Calculated properties

At the DFT (PBE) level, orthorhombic Ta₂VSi₆ (C222) shows a lattice constant a of 4.717 Å, a lattice constant b of 8.276 Å, a lattice constant c of 6.531 Å, a density of 7.573 g/cm³ and a mean distance to the nearest neighbour of 2.537 Å.

According to r2SCAN+rVV10, cubic bismuth antimonide (F-43m) (remark: doubtful: it includes the strain energy of another functional's geometry) has an energy relative to the P21/m structure of 325.4 meV/atom.

According to PET-OMat-S (machine-learned potential), MnFeF4 (Cmmm) has a bulk modulus of 86 GPa.

At the DFT (PBEsol) level, Sn2GeSiO8 (Cmmm) (-1% uniaxial strain along [010]) shows a longest distance from Si to its first shell of neighbours of 1.845 Å and a mean transverse strain of 0.089 %.

According to WC, beta-NaFeO2-type lithium indium diselenide (remark: doubtful: it includes the strain energy of another functional's geometry) has a formation energy of -0.84 eV/atom.

At the HSE06@PBE level, orthorhombic Cs₂Pt₃S₂Se₂ (Fmm2) (uniaxial strain ∥ [100]: -1.5%) shows a computed band gap of 2.42 eV.

At the BLYP level, monoclinic In₄N₂PSb (Cm) (+1% (001) biaxial strain) shows a density of states within about 0.2 eV of the Fermi level of 0.211 states/eV per atom.

At the DFT (PBEsol) level, Cd3HgTe4 (Cm) (-1.5% biaxial strain in the (010) plane) shows a volume of 33.9 Å³/atom.